First-principles data

Formula & Symmetry & System & Functional & Result \\
\hline
calcium scandium selenide (Ca$_{3}$ScSe$_{4}$) & No. 123 & - & DFT (r2SCAN) & unscreened plasma energy of free electrons 2.50 eV; least unscreened plasma energy over polarisations 1.42 eV; lowest plasmon 1.20 eV; interband onset 0.86 eV; width of clear window above plasmon 2.04 eV; sunlight absorbed by an opaque piece 76 % \\
Mg-Au-Sn compound Mg$_{4}$Au$_{3}$Sn & No. 166 & - & DFT (r2SCAN) & mean Bader basin volume (Mg) 6.0 Å³; mean Bader basin volume (Au) 31.3 Å³; mean Bader basin volume (Sn) 32.2 Å³ \\
Sc-Mg-Zn compound ScMg$_{2}$Zn$_{9}$ & No. 166 & - & DFT (r2SCAN) & unscreened plasma energy of free electrons 4.74 eV; least unscreened plasma energy over polarisations 4.53 eV; lowest plasmon 12.63 eV; plasmonic quality −ε1/ε2 at 633 nm 0.03; sunlight absorbed by an opaque piece 33 %; daylight through a 10 nm film 12 % \\
lithium chromium rhodium oxide (Li$_{4}$CrRhO$_{6}$) & No. 1 & - & r2SCAN+U shifted to the HSE06 gap & refractive index at 589 nm (nearly perpendicular to the ab plane) 2.48; refractive index at 589 nm (at 38° from b) 3.47; refractive index at 589 nm (at 12° from a) 3.21 \\
samarium tin fluoride (SmSnF$_{7}$) & No. 14 & 119Sn Mössbauer effect & DFT (r2SCAN) & isomer shift against CaSnO3 or SnO2 (Sn) -0.38 mm/s; quadrupole splitting (Sn) 0.11 mm/s; field gradient Vzz (Sn) -1.28 ×10²¹ V/m²; field gradient's asymmetry (Sn) 0.32 \\
K3TbGe3O8(OH)2 & #62 & - & DFT (r2SCAN) & energy of formation -2.10 eV per atom \\
CsBa2Ti2F11 & I-4m2 & - & r2SCAN+U & quadrupole coupling size (Ti) 53.2 MHz; highest NQR line (Ti) 11.3 MHz \\
copper titanium niobium telluride (Cu$_{6}$TiNbTe$_{8}$) & No. 115 & - & r2SCAN+rVV10 & states at the Fermi level 0.63 per eV per atom \\
Zr-Ta-Nb-Ir compound ZrTaNbIr & No. 216 & - & DFT (r2SCAN) & plasma frequency 4.80 eV; rms Fermi velocity 4.44 ×10⁵ m/s; resistivity times mean free path 10.9 ×10⁻¹⁶ Ω m² \\
Hf-Ag-In compound HfAgIn & No. 63 & - & DFT (r2SCAN) & permittivity at 633 nm (ε1) 6.0; permittivity at 633 nm (ε2) 24 \\
Pd4CuSb2 & P4/mmm & - & DFT (r2SCAN) & resistivity times mean free path along worst axis 10.6 ×10⁻¹⁶ Ω m² \\
Ni-Zn-Al compound Ni$_{4}$Zn$_{3}$Al & No. 123 & - & DFT (r2SCAN) & absorption of a small sphere in water (400 to 700 nm) 25 μm²/μm³; absorption of a small sphere in water (700 to 1350 nm) 5.7 μm²/μm³ \\
Ra$_{3}$CoC$_{3}$N$_{3}$ & No. 176 & - & DFT (r2SCAN) & nearest neighbours (C–N) 1.24 Å; nearest neighbours (Co–C) 1.75 Å; nearest neighbours (Ra–N) 2.86 Å \\
Ba-Ag-In compound BaAg$_{4}$In$_{4}$ & No. 137 & - & DFT (r2SCAN) & mean Bader charge (Ba) 1.33 e; mean Bader charge (Ag) -0.49 e; mean Bader charge (In) 0.15 e \\
magnesium rhodium boride (Mg$_{3}$Rh$_{8}$B$_{6}$) & No. 69 & - & DFT (r2SCAN) & elastic constant (C44) 83.2 GPa; elastic constant (C55) 56.2 GPa; elastic constant (C66) 75.8 GPa \\
Mg-Zr-Al compound MgZr$_{2}$Al$_{2}$ & No. 127 & - & DFT (r2SCAN) & quadrupole coupling size (Zr) 34.9 MHz; highest NQR line (Zr) 10.4 MHz; field gradient Vzz (Al) 0.26 ×10²¹ V/m²; field gradient's asymmetry (Al) 0.62; quadrupole coupling size (Al) 0.924 MHz; highest NQR line (Al) 0.260 MHz \\
Ca-Ni-Zn compound Ca$_{4}$Ni$_{2}$Zn$_{3}$ & No. 12 & - & DFT (r2SCAN) & colour CIELAB (L*) 79; colour CIELAB (a*) 4; colour CIELAB (b*) 0.00; colour CIELAB (C*) 4 \\
Ag-Al compound Ag$_{4}$Al$_{3}$ & No. 71 & - & DFT (r2SCAN) & nearest neighbours (Ag–Al) 2.73 Å \\
Mg-Zr-Co compound MgZrCo$_{2}$ & No. 123 & - & DFT (r2SCAN) & reflectance (450 nm) 49 %; reflectance (550 nm) 54 %; reflectance (633 nm) 58 %; reflectance (650 nm) 58 % \\
W3Cr & Fm-3m & - & DFT (r2SCAN) & states at Fermi level with spin-orbit coupling 0.33 per eV per atom; cohesive energy with spin-orbit coupling 6.44 eV/atom \\
potassium yttrium niobium fluoride (KYNb$_{6}$F$_{18}$) & No. 146 & - & DFT (r2SCAN) & electron density of states mass 38 m_e; effective density of conduction states at 300 K 5.9e+21 per cm³; distance to the next conduction band 0.04 eV; hole density of states mass 29 m_e; effective density of valence states at 300 K 3.9e+21 per cm³; distance to the next valence band 1.13 eV \\
Sb3Br2F16 & C2/c & - & r2SCAN+rVV10 & calculated least direct gap 0.42 eV; calculated band gap with spin-orbit coupling 0.42 eV \\
PbPtS$_{2}$O$_{8}$ & No. 12 & - & r2SCAN shifted to the HSE06 gap & onset of direct absorption at 1 per μm 5.61 eV; calculated onset above band gap 1.91 eV; onset of direct absorption at 10 per μm 5.93 eV; direct absorption at 589 nm 0.00 per μm; efficiency of an ideal solar cell 0.5 μm thick by direct absorption 0.0 % \\
barium copper germanide (BaCuGe$_{2}$) & No. 166 & - & DFT (r2SCAN) & calculated band gap 0.00 eV \\
Cs$_{5}$P$_{2}$I & No. 140 & - & hybrid DFT (HSE06) & calculated band gap 0.78 eV \\
titanium tungsten carbide (Ti$_{5}$WC$_{5}$) & No. 12 & - & DFT (r2SCAN) & volume 11.0 Å³ per atom \\
L21 GaFeNi$_{2}$ & - & - & DFT (r2SCAN) & mean Bader basin volume (Ni) 12.0 Å³; mean Bader basin volume (Fe) 10.6 Å³; mean Bader basin volume (Ga) 11.9 Å³ \\
USnN & P4/nmm & - & DFT (r2SCAN) & net moment 0.62 μB per atom \\
C$_{8}$H$_{12}$CdN$_{8}$O$_{4}$ & No. 14 & - & r2SCAN+rVV10 & mean electron mass 4.10 electron masses \\
PtSeCl & P42/mmc & - & DFT (r2SCAN) & volume 23.5 Å³ per atom \\
sodium calcium uranium bromide (NaCaUBr$_{6}$) & No. 163 & - & r2SCAN+U & mean Bader charge (Na) 0.90 e; mean Bader charge (Ca) 1.57 e; mean Bader charge (U) 2.03 e; mean Bader charge (Br) -0.75 e \\
In2SiS3 & P-1 & - & r2SCAN+rVV10 & gap slope with pressure -214 meV/GPa; calculated gap slope with log volume 3.81 eV; calculated least direct gap slope with log volume 3.65 eV; hydrostatic bulk modulus 17.8 GPa \\